Calculated properties

BaCd2 (Cmmm), on the lattice of BaAg2 by DFT-PBEsol -> bulk modulus 41 GPa
trigonal LiNiO₆I (P312) by LDA+U (remark: doubtful) -> hole mass (harmonic mean over directions) 2.421 m_e
NaCl-type InTe, under an applied pressure of 1.5 GPa by SG4 -> density of states within about 0.2 eV of the Fermi level 0.424 states/eV per atom, mean Fermi velocity 10.95 10⁵ m/s
hexagonal UCuGa (P6₃/mmc) by PBEsol+D3(BJ)-ATM -> volume 16.1 Å³/atom
orthorhombic Y₃Li₄Ge₄ (Immm) by DFT-HSE06 -> volume 18.7 Å³/atom
hexagonal Ga₂AlN₂P (P6₃mc) by rev-vdW-DF2 -> volume 14.2 Å³/atom
monoclinic Cu₂ZnIn₂Se₅ (Cm) by DFT-HSE06 -> calculated smallest direct gap 0.766 eV
tetragonal MoPd₈ (I4/mmm), (001)-plane biaxial strain: +1.5% by DFT-PBEsol -> calculated band gap 0.00 eV
trigonal MgHg₃Se₃Te (P3m1), (11-20)-plane biaxial strain: +3% by DFT-r2SCAN -> strain normal to the (11-20) plane -2.992 %
orthorhombic MoRu₃ (Pmm2) by DFT-r2SCAN -> lattice constant a 2.749 Å, lattice constant b 4.332 Å, lattice constant c 4.717 Å, density 11.80 g/cm³, mean distance to the nearest neighbour 2.676 Å, shortest distance from Ru to its first shell of neighbours 2.666 Å
GdOH (R-3m) by PBEsol+SOC -> magnetic moment 2.32 μB/atom
hexagonal V₃N (P-6m2) by DFT-PBEsol -> formation energy -0.55 eV/atom
trigonal TaSn₄S₆Se₄ (P3m1) by optB86b-vdW -> density of states within about 0.4 eV of the Fermi level 0.196 states/eV per atom
triclinic C₄H₁₀Br₂CuN₁₀ (P-1), under an applied pressure of 4 GPa by r2SCAN+rVV10 -> hole mass (harmonic mean over directions) 2.657 m_e, largest spin moment on one atom 0.590 μB
orthorhombic CSi₅ (C222) by MS0 -> volume 16.4 Å³/atom
monoclinic CuGaTe₂ (Pm), (001)-plane biaxial strain: -1.6% by rMS-RPBEl -> density of states within about 0.2 eV of the Fermi level 0.050 states/eV per atom
tetragonal HgO (I4/mmm) by PBEsol+D3(BJ) -> density of states within about 0.2 eV of the Fermi level 0.378 states/eV per atom, mean Fermi velocity 3.349 10⁵ m/s
tetragonal LuLi₄ (I4/m) by BEEF-vdW -> density of states within about 0.2 eV of the Fermi level 0.631 states/eV per atom
VCo6Ge6 (P6/mmm) by PET-OMat-S (machine-learned potential) -> lowest optical phonon at the zone centre (negative if imaginary) -97.54 cm⁻¹
orthorhombic HfTa₂Ir₃Zn₆ (Cmm2) by DFT (LDA) -> density of states within about 0.4 eV of the Fermi level 0.502 states/eV per atom
trigonal CaB₂F₈ (P-3m1), +1.6% biaxial strain parallel to (0001), zero out-of-plane strain by r2SCAN+rVV10 -> electron effective mass 0.82 m_e
monoclinic La₃Ru₂Si₃ (C2/m) by PBEsol+DMFT -> largest lasting moment of a d shell in the paramagnet 0.058 μB, largest instantaneous moment of a d shell 1.447 μB, mass enhancement of the quasiparticles 1.044
orthorhombic BiNiO₃ (Imma) by DFT-r2SCAN (remark: doubtful) -> energy relative to the R-3c structure -46.44 meV/atom
tetragonal K₂CdCl₂Br₂ (I4/mmm) by SCAN -> volume 31.3 Å³/atom
trigonal NbSn₄S₆Se₄ (P3m1) by optB88-vdW -> density of states within about 0.4 eV of the Fermi level 0.222 states/eV per atom
orthorhombic Sn₂GeSi₅ (Cmm2) by DFT-r2SCAN -> formation energy 0.11 eV/atom
Hf4C2AsS (P-6m2) by DFT (LDA) (remark: doubtful: it includes the strain energy of another functional's geometry) -> formation energy -1.28 eV/atom
tetragonal Mg₆CdAl (P4/mmm) by mBEEF -> calculated band gap 0.00 eV
tetragonal SrMg₂Hg₂ (I4/mmm), (100)-plane biaxial strain: +1.6% by DFT-PBEsol -> volume 25.8 Å³/atom
hexagonal TaCu₃ (P-6m2) by DFT-r2SCAN -> elastic constant C13 108.1 GPa, elastic constant C33 257.2 GPa, elastic constant C44 51.20 GPa, Poisson's ratio (Hill average) 0.387, longitudinal speed of sound in a polycrystal 4.241 km/s, transverse speed of sound in a polycrystal 1.821 km/s
purple plague (AuAl₂) by AM05 -> density of states within about 0.2 eV of the Fermi level 0.301 states/eV per atom, mean Fermi velocity 11.04 10⁵ m/s
monoclinic CuSiS₂Se (C2/m), (001)-plane biaxial strain: +3.6% by rev-vdW-DF2 -> density of states within about 0.2 eV of the Fermi level 0.622 states/eV per atom, energy relative to the unstrained cell 12.75 meV/atom, mean in-plane stress, positive in tension 2.643 GPa